optPBE-vdW gives Au$_{2}$ScBO$_{4}$ (I$\bar{4}$) a DOS within ~0.2 eV of E$_{F}$ of 0.256 states/eV per atom.